When gaseous SbMe2(NCO) (name: (isocyanato)dimethylantimony) is calculated with ωB97M-V//ωB97X-D3(BJ), the √⟨r²⟩ of the orbital emptied upon vertical ionization is 2.1 Å.
We ran ωB97M-V//ωB97X-D3(BJ) on gaseous TiF4(PMe3) (name: tetrafluoro(trimethylphosphine)titanium) and found that its √⟨r²⟩ of the orbital emptied upon vertical ionization is 1.9 Å.
We ran ωB97M-V//ωB97X-D3(BJ) on gaseous BMeF (name: fluoro(methyl)boron) and found that its √⟨r²⟩ of the orbital emptied upon vertical ionization is 1.4 Å.
We ran ωB97M-V//ωB97X-D3(BJ) on gaseous CFClBr (name: bromochlorofluoromethyl radical) and found that its √⟨r²⟩ of the orbital emptied upon vertical ionization is 1.6 Å.
We ran ωB97M-V//ωB97X-D3(BJ) on gaseous SiFClI (name: chlorofluoroiodosilyl radical) and found that its √⟨r²⟩ of the orbital emptied upon vertical ionization is 2.0 Å.
We ran ωB97M-V//ωB97X-D3(BJ) on gaseous Al(NMe2)2 (name: bis(dimethylamido)aluminium) and found that its √⟨r²⟩ of the orbital emptied upon vertical ionization is 1.8 Å.
We ran ωB97M-V//ωB97X-D3(BJ) on gaseous GeH(CF3) (name: hydrido(trifluoromethyl)germanium) and found that its √⟨r²⟩ of the orbital emptied upon vertical ionization is 1.8 Å.
We ran ωB97M-V//ωB97X-D3(BJ) on gaseous InMe(SiH3) (name: methyl(silyl)indium) and found that its √⟨r²⟩ of the orbital emptied upon vertical ionization is 2.1 Å.
When gaseous BMe(OiPr) (name: isopropoxo(methyl)boron) is calculated with ωB97M-V//ωB97X-D3(BJ), the √⟨r²⟩ of the orbital emptied upon vertical ionization is 1.5 Å.